When monoclinic tetrathiafulvalene (C$_6$H$_4$S$_4$) (under 1.5 GPa) is calculated with r²SCAN+rVV10 (remark: doubtful), the average electron effective mass is 1.15 m_0. Experimentally, Cu3N (Pm-3m) has a smallest direct gap of 2.21 eV (film, deposited in pure N2 at 3.5 Pa, Tauc plot). We ran r²SCAN+D3(BJ)-ATM on Cu3N (Pm-3m) (+0.8% biaxial strain in the (110) plane) and found that its calculated minimum direct band gap is 0.779 eV. When HfCrNi$_6$ (Pmm2, orthorhombic) is calculated with GGA-PBEsol, the E$_{form}$ is -0.23 eV per atom. We ran rVV10 on ReVS2Se2 (P-6m2) and found that its D$_{calc}$ is 6.812 g/cc, its mean nearest-neighbour distance is 2.471 Å, its lattice parameter along the a axis is 3.263 Å, its lattice constant c is 12.14 Å and its ⟨d$_{NN}$⟩ (Re site, 6-fold coordination) is 2.557 Å.